DFT results

When Y2PdAg6 [C2/m] is calculated with r2SCAN, the reflectance at 450 nm is 48 %, the reflectance at 550 nm is 51 %, the reflectance at 633 nm is 57 % and the reflectance at 650 nm is 58 %.
When MgBi₂ [#63] is calculated with r2SCAN+rVV10, the reflectance at 450 nm is 61 %, the reflectance at 550 nm is 68 %, the reflectance at 633 nm is 71 % and the reflectance at 650 nm is 71 %.
When AgSn₂Bi [#123] is calculated with r2SCAN+rVV10, the reflectance at 450 nm is 78 %, the reflectance at 550 nm is 80 %, the reflectance at 633 nm is 79 % and the reflectance at 650 nm is 79 %.
When Sc₃CBi [#63] is calculated with r2SCAN, the reflectance at 450 nm is 42 %, the reflectance at 550 nm is 41 %, the reflectance at 633 nm is 40 % and the reflectance at 650 nm is 40 %.
We ran r2SCAN on TiRuIrPt [#47] and found that its reflectance at 450 nm is 66 %, its reflectance at 550 nm is 64 %, its reflectance at 633 nm is 62 % and its reflectance at 650 nm is 61 %.
When CoGe [#194] is calculated with r2SCAN, the reflectance at 450 nm is 37 %, the reflectance at 550 nm is 44 %, the reflectance at 633 nm is 51 % and the reflectance at 650 nm is 53 %.
We ran r2SCAN on Ta₃Ir₄Zn [#123] and found that its reflectance at 450 nm is 53 %, its reflectance at 550 nm is 52 %, its reflectance at 633 nm is 48 % and its reflectance at 650 nm is 47 %.
When TaVMn₂Ir₂Al₂ [#115] is calculated with r2SCAN, the reflectance at 450 nm is 59 %, the reflectance at 550 nm is 58 %, the reflectance at 633 nm is 59 % and the reflectance at 650 nm is 59 %.
When Pt₃Bi₂S₂ [#199] is calculated with r2SCAN, the reflectance at 450 nm is 45 %, the reflectance at 550 nm is 49 %, the reflectance at 633 nm is 48 % and the reflectance at 650 nm is 48 %.
We ran r2SCAN+rVV10 on LaSbSe [#44] and found that its reflectance at 450 nm is 30 %, its reflectance at 550 nm is 33 %, its reflectance at 633 nm is 36 % and its reflectance at 650 nm is 40 %.
When BaAsF [#12] is calculated with r2SCAN+rVV10, the reflectance at 450 nm is 38 %, the reflectance at 550 nm is 36 %, the reflectance at 633 nm is 33 % and the reflectance at 650 nm is 34 %.
When LiFe₆Ge₄ [#166] is calculated with r2SCAN, the reflectance at 450 nm is 51 %, the reflectance at 550 nm is 51 %, the reflectance at 633 nm is 53 % and the reflectance at 650 nm is 54 %.
When PdAg₅Au₄ [#123] is calculated with r2SCAN, the reflectance at 450 nm is 47 %, the reflectance at 550 nm is 75 %, the reflectance at 633 nm is 81 % and the reflectance at 650 nm is 82 %.
We ran r2SCAN on Ca5CuAu2 [Pbam] and found that its reflectance at 450 nm is 71 %, its reflectance at 550 nm is 72 %, its reflectance at 633 nm is 73 % and its reflectance at 650 nm is 73 %.
We ran r2SCAN on La₂Ni₃Ga [#69] and found that its reflectance at 450 nm is 56 %, its reflectance at 550 nm is 60 %, its reflectance at 633 nm is 62 % and its reflectance at 650 nm is 62 %.
When La₂Pt₄Ga₃ [#64] is calculated with r2SCAN, the reflectance at 450 nm is 46 %, the reflectance at 550 nm is 48 %, the reflectance at 633 nm is 52 % and the reflectance at 650 nm is 53 %.
When SrNiBi₂ [#129] is calculated with r2SCAN+rVV10, the reflectance at 450 nm is 43 %, the reflectance at 550 nm is 50 %, the reflectance at 633 nm is 60 % and the reflectance at 650 nm is 61 %.
We ran r2SCAN on La₃Al₂Sn₄ [#12] and found that its reflectance at 450 nm is 50 %, its reflectance at 550 nm is 51 %, its reflectance at 633 nm is 54 % and its reflectance at 650 nm is 54 %.
When La₃Au₄Ga₂ [#12] is calculated with r2SCAN, the reflectance at 450 nm is 45 %, the reflectance at 550 nm is 54 %, the reflectance at 633 nm is 60 % and the reflectance at 650 nm is 61 %.
We ran r2SCAN on Ca3PtZn3 [C2/m] and found that its reflectance at 450 nm is 58 %, its reflectance at 550 nm is 57 %, its reflectance at 633 nm is 63 % and its reflectance at 650 nm is 64 %.
We ran r2SCAN on Cu₁₂Au₃Ga [#123] and found that its reflectance at 450 nm is 55 %, its reflectance at 550 nm is 66 %, its reflectance at 633 nm is 75 % and its reflectance at 650 nm is 78 %.
When SrCa₅Mg₃ [#193] is calculated with r2SCAN, the reflectance at 450 nm is 59 %, the reflectance at 550 nm is 62 %, the reflectance at 633 nm is 75 % and the reflectance at 650 nm is 77 %.
When Sc₃Ru₃Ge₂Si [#189] is calculated with r2SCAN, the reflectance at 450 nm is 48 %, the reflectance at 550 nm is 49 %, the reflectance at 633 nm is 57 % and the reflectance at 650 nm is 58 %.
When Pd2Cu2Au7 [Immm] is calculated with r2SCAN, the reflectance at 450 nm is 52 %, the reflectance at 550 nm is 58 %, the reflectance at 633 nm is 60 % and the reflectance at 650 nm is 61 %.